Simulation summary

We ran r2SCAN on TiUPa in C2/m, monoclinic and found that its compression modulus is 100 GPa.
When AlMn6Si in P4/mmm, tetragonal is calculated with r2SCAN, the compression modulus is 126 GPa.
We ran r2SCAN on V2NbO3 in P4/mmm, tetragonal and found that its compression modulus is 226 GPa.
When SnIrPa in F-43m, cubic is calculated with r2SCAN, the compression modulus is 148 GPa.